RhSi [Pnma], dissolved Re, rich limits set by the pure elements or spontaneous vacancies, ignoring other compounds by RPBE on r2SCAN geometries (remark: the same calculation in r2SCAN missed its lab check) → Q (V_Rh mechanism, equilibrium, Rh-rich, from the most stable site) 5.27 eV, equilibrium activation energy for diffusion by the Rh vacancy mechanism, relative to its most stable site (Si-rich limit) 3.69 eV
rhodium aluminide [Pm3̄m], Mn in solid solution, chemical-potential range limited by precipitation of the pure elements or by vacancies forming spontaneously, without other compounds as competing phases by PBEsol on r2SCAN geometries (remark: the same calculation in r2SCAN missed its lab check; this route is in doubt) → Q (V_Rh mechanism, equilibrium, Rh-rich, from the most stable site) 7.51 eV, equilibrium activation energy for diffusion by the Rh vacancy mechanism, relative to its most stable site (Al-rich limit) 3.43 eV